LDA run on Sr8Cd2In2Sn3Si [No. 42] (remark: doubtful: it includes the strain energy of another functional's geometry) finished: energy of mixing from Sr4CdInSi2 and Sr4CdInSn2 in the Pmm2 structure = 4.900 meV/atom
PBEsol run on Sr4CdInSnSi [No. 8] finished: energy of mixing from Sr4CdInSi2 and Sr4CdInSn2 in the Pmm2 structure = 6.141 meV/atom